First-principles data

Calculations on CoRh₂Sc₆ [Fmmm] with r²SCAN yield an elastic constant (C11) of 136 GPa, an elastic constant (C12) of 51.4 GPa, an elastic constant (C13) of 79.4 GPa, an elastic constant (C22) of 73.2 GPa, an elastic constant (C23) of 51.7 GPa and an elastic constant (C33) of 134 GPa. Calculations on kagome-staircase Mn₃O₈V₂ with r2SCAN+U yield an elastic constant (C11) of 169 GPa, an elastic constant (C12) of 73.3 GPa, an elastic constant (C13) of 77.4 GPa, an elastic constant (C22) of 196 GPa, an elastic constant (C23) of 84.7 GPa and an elastic constant (C33) of 181 GPa. With r²SCAN, we obtain for BaSn₄Sr [P2/m] an elastic constant (C46) of 14.1 GPa. Calculations on Mg3TiPt4 [P4/mmm] with r²SCAN yield an elastic constant (C11) of 237 GPa, an elastic constant (C12) of 81.1 GPa, an elastic constant (C13) of 121 GPa, an elastic constant (C33) of 184 GPa, an elastic constant (C44) of 89.3 GPa and an elastic constant (C66) of 62.7 GPa. Calculations on Sc4Ni2ZnGa [R-3m] with r²SCAN yield an elastic constant (C11) of 166 GPa, an elastic constant (C12) of 70.5 GPa, an elastic constant (C13) of 62.9 GPa, an elastic constant (C33) of 174 GPa, an elastic constant (C44) of 42.6 GPa and an elastic constant (C14) of -10.2 GPa. With r2SCAN+U+rVV10, we obtain for NiMn3O8 [R-3m] an elastic constant (C11) of 374 GPa, an elastic constant (C12) of 71.5 GPa, an elastic constant (C13) of 22.9 GPa, an elastic constant (C33) of 49.4 GPa, an elastic constant (C44) of 13.4 GPa and an elastic constant (C14) of 3.6 GPa. Calculations on C₄TaTi₃ [Cmmm] with r²SCAN yield an elastic constant (C11) of 564 GPa, an elastic constant (C12) of 133 GPa, an elastic constant (C13) of 144 GPa, an elastic constant (C22) of 587 GPa, an elastic constant (C23) of 132 GPa and an elastic constant (C33) of 571 GPa. Calculations on As₄Ba₂Ir₃ [Fmmm] with r²SCAN yield an elastic constant (C11) of 121 GPa, an elastic constant (C12) of 66.0 GPa, an elastic constant (C13) of 18.1 GPa, an elastic constant (C22) of 126 GPa, an elastic constant (C23) of 29.0 GPa and an elastic constant (C33) of 50.8 GPa.